Calculated properties

Calculations on SnSi2S5O in P1 with DFT-PBEsol (remark: doubtful) yield a hole effective mass (harmonic mean over directions) of 1.101 m₀. With DFT-r2SCAN, we obtain for Pb4SO3 in Pm a hole effective mass (harmonic mean over directions) of 1.531 m₀.